First-principles data

According to HSE06-D3(BJ)//r2SCAN+rVV10, the reaction O-GaMe2* + O → O-GaOMe* + Me (ligand's substitution by a radical; following O-H* + GaMe3 → O-GaMe2* + CH4; the grafted Ga is bonded to one O and one OH of the surface) on hydroxylated β-Ga2O3(010), with 5.8 terminal OH and 5.8 bridging OH per nm² (1.37 nm² cell) (remark: not checked against measurements; a lower path may exist) has a transition-state energy relative to the adsorbed state of 0.43 eV, a transition-state energy relative to the separated reactants of 0.12 eV and a backward barrier from the adsorbed products of 1.75 eV.
According to r2SCAN+rVV10 on r2SCAN geometries, an extra W atom in amorphous Si4O5N2 (mean over cells' lowest sites) (remark: not checked against measurements; a learned potential made the glass) has a (2+/3+) CTL above the VBM of 0.00 eV, a (+/2+) CTL above the VBM of 1.01 eV and a (0/+) CTL above the VBM of 1.85 eV.